With PBE, we obtain for Zr₂Hf₃C₂N₃ [R3m, no. 160] ((0001)-plane biaxial strain: -0.8%) a volume of 12.1 Å³ per atom.

With SevenNet-l3i5+D3(BJ) (machine-learned potential), we obtain for Zn₄CdMgO₆ [Cm, no. 8] (uniaxial strain ε = -1.6% along [010]) a volume of 12.7 Å³ per atom.